Computed values

- hexagonal Nb3CoS6 (P6_322, #182), tin-on-niobium substitution (site 1 of 2), 1 out of 12: HSE06 (remark: doubtful: a missing or small moment may come from starting with too little spin, or none) density of states within about 0.4 eV of the Fermi level 0.222 states/eV per atom
- rhombohedral La3Ba5S8 (R-3m, #166), chlorine-on-sulfur substitution (next to 4 Ba and 2 La), 1 out of 16: PBEsol density of states within about 0.4 eV of the Fermi level 0.388 states/eV per atom
- HfNbIn (I4mm), neutral Nb-on-In antisite, 27-atom cell: r2SCAN+D3(BJ) density of states within about 0.4 eV of the Fermi level 0.817 states/eV per atom
- TaGe2 (P6222), Na substituting for Ta, 11.1% Na: r2SCAN density of states within about 0.4 eV of the Fermi level 0.301 states/eV per atom